With one-shot HSE06 on r2SCAN+rVV10 orbitals and geometries, we obtain for a free-standing Hf0.5Zr0.5O2 slab (parent phase: monoclinic P21/c, orientation: (111), cation layers: 5) (alternating Hf and Zr planes, 3 NH3 adsorbed per 49 Å² cell on each surface) (remark: not checked against measurements; sensitive to the arrangement of H; the k-mesh can miss a band edge) an ionisation potential averaged over the two faces of 5.23 eV and an electron affinity referenced to the mean vacuum level of the two surfaces of 0.69 eV.